First-principles data

* Fe2IrCo5 [I4/mmm], neutral vacancy on the Fe sublattice, 32-atom cell: PBEsol N(E) within ~0.4 eV of EF 1.063 states/eV per atom, spin polarisation near the Fermi level -48.78 %, total spin moment per cell 57.48 μB, largest atomic spin magnetic moment 2.760 μB
* Ti2FePt(110) slab [P4/mmm], 8.1 Å film: mBEEF (remark: doubtful: it includes the strain energy of another functional's geometry) surface energy γ 2.21 J m-2
* Zn4SSe3 [Cm]: HSE06 cell length a 13.21 Å, length of lattice vector b 3.982 Å, cell parameter along the c axis 6.897 Å
* Hg2SnGeAsP3 [P1]: r2SCAN mean atomic volume 24.6 Å³/atom
* Sr3CaAg4 [P4/mmm], Cd incorporated on the Ag sublattice, 1 in 16: r2SCAN cell length a 5.461 Å, cell parameter along the c axis 7.694 Å, average bond length at the dopant site (14 nearest neighbors) 3.569 Å, relative change in volume per atom 0.640 %
* Y3Se2(10-11) slab [R-3c], 14.2 Å film: r2SCAN N(E) within ~0.2 eV of EF 0.671 states/eV per atom
* ThIn2PbTe4 [P2/m], Zn incorporated on the In sublattice (site 1 of 2), 1 in 8: MACE-MPA-0 (machine-learned potential) energy of substitution 0.89 eV
* TaCu2Al(110) slab [P4/mmm], 4.0 Å film: PBEsol vacuum work function 4.29 eV